Computed values

BN (space group F-43m), Ti on B's site, charge -1, spin 1, about Td symmetry, nucleus: N with 3 B at 1.49 Å and 1 Ti at 1.89 Å, 1.89 Å from the atom with the most spin, mean of 4 alike / r²SCAN on HSE06 geometries (remark: in a test radical the isotropic part was over 25% off the all-electron value) / isotropic part of the nitrogen-14 hyperfine tensor -1.93 MHz / axial part b of the ¹⁴N hyperfine interaction (A∥ = a_iso + 2b) -0.02 MHz
aluminum nitride (AlN), Ta_Al, charge 0, spin 1, about C3v symmetry, nucleus: N with 3 Al at 1.87 to 1.88 Å and 1 Ta at 2.21 Å, 2.21 Å from the atom with the most spin / PBEsol on HSE06 geometries / isotropic part of the nitrogen-14 hyperfine tensor -2.64 MHz / axial part b of the ¹⁴N hyperfine interaction (A∥ = a_iso + 2b) -0.77 MHz / ¹⁴N quadrupole coupling constant e²qQ/h 0.51 MHz / spin density integrated over the atom's Voronoi cell 0.089 electrons
gallium nitride (GaN), Co_Ga, charge +1, spin 5/2, about C3v symmetry, nucleus: N with 1 Co at 1.90 Å and 3 Ga at 1.99 Å, 1.9 Å from the atom with the most spin / PBEsol on HSE06 geometries / isotropic part of the nitrogen-14 hyperfine tensor 6.33 MHz / axial part b of the ¹⁴N hyperfine interaction (A∥ = a_iso + 2b) 1.13 MHz / ¹⁴N quadrupole coupling constant e²qQ/h -0.38 MHz / spin density integrated over the atom's Voronoi cell 0.356 electrons